gas-phase reaction SiH3(OMe) → SiH4 + HCHO; PBE0-D3(BJ) (remark: not checked against measurements); activation enthalpy at 298 K (one step): 295.4 kJ/mol; activation entropy at 298 K and 1 bar (one step): -10 J/(mol K)
gas-phase reaction Al(EtCp)I2 → AlHI2 + cyclo[C(CHCH3)CHCHCHCH]; RPBE//PBE0-D3(BJ) (remark: the same calculation in ωB97M-V missed its lab check on main-group barriers; a bond opens before this saddle, over an unknown barrier); activation enthalpy at 298 K (one step): 153.1 kJ/mol
gas-phase reaction TeH(OH) → Te + H2O; PBE0-D3(BJ) (remark: not checked against measurements; the products need a change of spin); activation enthalpy at 298 K (one step): 165.1 kJ/mol; activation entropy at 298 K and 1 bar (one step): -4 J/(mol K)
gas-phase reaction RhF3 + H2 → RhHF2 + HF; CCSD(T)//PBE0-D3(BJ) (remark: not checked against measurements; the program warned about an electronic state; oxidative addition wasn't searched); activation enthalpy at 298 K (one step, from separated reactants): -24.7 kJ/mol